Computed values

[SevenNet-0 (machine-learned potential)] ZrIrNiSi2 (space group I-4m2): enthalpy of formation = -0.9 eV/atom
[HSE06] La₂O₆ScY (space group R3, No. 146): enthalpy of formation = -3.6 eV/atom
[PBEsol+D3(BJ)] Cs5AgBr4 (space group I4/mmm): enthalpy of formation = -1.6 eV/atom
[optB86b-vdW] BaScMg2In2 (space group P-3m1): enthalpy of formation = -0.3 eV/atom
[PET-OMAD-S (machine-learned potential)] Mg2AgInS4 (space group Cm): enthalpy of formation = -0.9 eV/atom
[r2SCAN] Ca8Cd3Ag (space group P422): enthalpy of formation = -0.2 eV/atom
[r2SCAN] ordered Mg₀.₂Cd₀.₈S₀.₄Te₀.₆ (space group R3m, No. 160): enthalpy of formation = -0.7 eV/atom
[optB88-vdW] ordered Rb₂Te₀.₅Se₀.₅S₂ (space group Cm, No. 8): enthalpy of formation = -1.0 eV/atom
[r2SCAN-L] Ag₂InTi (space group Fm3̄m, No. 225): enthalpy of formation = 0.0 eV/atom
[r2SCAN+rVV10] K3HCl2 (space group P-3m1): enthalpy of formation = -1.6 eV/atom
[HSE06] In₃Te (space group R3̄m, No. 166) (remark: doubtful: it includes the strain energy of another functional's geometry): enthalpy of formation = -0.1 eV/atom
[optPBE-vdW] AlYZn₄ (space group P6/mmm, No. 191): enthalpy of formation = -0.3 eV/atom
[r2SCAN+D3(BJ)] Li₄P₂Sr (space group R3̄m, No. 166): enthalpy of formation = -1.0 eV/atom
[GAM] HfS₂Se₂Sn (space group Cm, No. 8) (remark: doubtful: it includes the strain energy of another functional's geometry): enthalpy of formation = -0.5 eV/atom
[PBEsol] RbLiTiF6 (space group P312): enthalpy of formation = -3.3 eV/atom
[r2SCAN] Be4IrAl (space group F-43m): enthalpy of formation = -0.6 eV/atom
[r2SCAN] GePbSi2C3Sn (space group Cm): enthalpy of formation = 0.6 eV/atom
[OFR2] MgRh2NiC (space group P4/mmm): enthalpy of formation = -0.3 eV/atom
[LAK] ordered GaAs₀.₂₅Sb₀.₇₅ (space group Pmm2, No. 25) (remark: doubtful: it includes the strain energy of another functional's geometry): enthalpy of formation = -0.3 eV/atom
[PET-OMat-S (machine-learned potential)] B₄GaP₄Sb (space group I4̄, No. 82): enthalpy of formation = -0.2 eV/atom
[PBEsol] In₂NPt₆ (space group Fm3̄m, No. 225): enthalpy of formation = 0.1 eV/atom
[PBEsol] AlAu₂ (space group P2₁/m, No. 11): enthalpy of formation = -0.3 eV/atom; vs measured: AlAu2 (γ): formation enthalpy -104.7 kJ/mol
[HSE06] LuNbO₄ (space group Cmc2₁, No. 36): enthalpy of formation = -3.2 eV/atom
[PBEsol] CdCu₂GeSe₃Te (space group Cm, No. 8): enthalpy of formation = -0.3 eV/atom
[optB86b-vdW] Pt2CuAu (space group I4/mmm) (remark: doubtful: it includes the strain energy of another functional's geometry): enthalpy of formation = 0.0 eV/atom
[LDA] MgZn3SSe3 (space group Cm): enthalpy of formation = -0.8 eV/atom
[r2SCAN] Hf2TiRu3Fe3Ge3 (space group Imm2): enthalpy of formation = -0.4 eV/atom
[RPA@r2SCAN] Ca₂FeO₃ (space group P3̄m1, No. 164): enthalpy of formation = -2.6 eV/atom
[SevenNet-l3i5 (machine-learned potential)] PbRu2O6 (space group P-31m): enthalpy of formation = -1.0 eV/atom
[PBEsol+D3] NaC2Se2 (space group C2/m): enthalpy of formation = 0.2 eV/atom
[PBEsol] Ti3W (space group Amm2): enthalpy of formation = 0.0 eV/atom
[PET-OMat-S (machine-learned potential)] CsKLiP (space group R3m, No. 160): enthalpy of formation = -0.3 eV/atom